DFT results

formula & symmetry & case & theory & remark & substitution energy E_sub [eV] \\
\hline
Al₄PAs₃ & Pmm2, no. 25 & Cd_{Al} defect (next to 4 As), 1 out of 16 & PBEsol+D3(BJ) & doubtful: it includes the strain energy of another functional's geometry & 1.71 \\
In₂GaAs₃ & I-4m2, no. 119 & S_{As} defect (next to 2 Ga and 2 In), 1 out of 15 & DFT (PBEsol) & - & -0.01 \\
CaHfAs₂ & R-3m, no. 166 & Zr_{Hf} defect, biaxial ε_∥ = -0.5% in (0001) ({111} in cubic indices), 1/7 substitution & PET-OMAD-S (machine-learned potential) & - & -0.14 \\
vanadium(III) nitride & P6₃/mmc, no. 194 & Mn_{V} defect, 1 out of 18 & DFT (PBEsol) & doubtful: it includes the strain energy of another functional's geometry & 1.50 \\
Ga₃AlN₂As₂ & P3m1, no. 156 & Sn_{Al} defect, 1 out of 4 & PET-OMat-S (machine-learned potential) & - & 1.87 \\
MoSeTe & P-6m2, no. 187 & P_{Se} defect, 1 out of 8 & r2SCAN+rVV10 & doubtful: it includes the strain energy of another functional's geometry & 1.18 \\
Sr₂PbTiO₆ & P4mm, no. 99 & Ta_{Ti} defect, 1 out of 4 & revTPSS & doubtful: it includes the strain energy of another functional's geometry & -0.20 \\
TlAlPAs & R3m, no. 160 & Ti_{Tl} defect (next to 1 As and 3 P), 1 out of 8 & optB88-vdW & doubtful: it includes the strain energy of another functional's geometry & -1.37 \\
Ca₆As₂Cl₃Br₃ & P-4m2, no. 115 & S_{Cl} defect (site 2 of 2), 1 out of 6 & SevenNet-l3i5 (machine-learned potential) & - & 1.44 \\
Ni & Fm-3m & Pd substituting for Ni, 1 in 27 & MACE-MPA-0 (machine-learned potential) & - & 0.26 \\
BiSb3SeTe5 & R3m & N substituting for Se, 1 in 4 & PBE+D3(BJ) & - & 2.49 \\
In₂Al₂N₃P & Cm, no. 8 & S_{N} defect (next to 2 Al), 1 out of 12 & r2SCAN meta-GGA & - & 0.28 \\